First-principles data

LAK gives Ti2Rh (#139) (-2.4% biaxial strain in the (001) plane) (remark: doubtful: the average over energy may be far from the value at the Fermi level itself, and can even change the other way) a DOS near E_F (about ±0.2 eV) of 0.430 states/eV per atom.